PET-MAD, on structures that it relaxed and DFT didn't predicts that the (31-2) surface of Ti3Ta2C4 [C2/m] (remark: on (31−2), with the saddle 2.03 eV below the gas) has a barrier to splitting gaseous CO by a learned potential, which relaxed the structures of 0.00 eV.